Simulation summary

formula  space group  system  functional  work function φ [eV]
HfZrN2  I41/amd  (001) surface, 9.0 Å film  vdW-DF-cx  1.9